Computed values

Q: What does r2SCAN give for P at the Σ13 (320)[001] symmetric tilt grain boundary in fcc Cu (1.45 solute atoms per nm²) (remark: this method missed its lab check)?
A: The most negative segregation energy among the sites, from the most stable site in bulk Cu (negative = attractive) is -0.80 eV.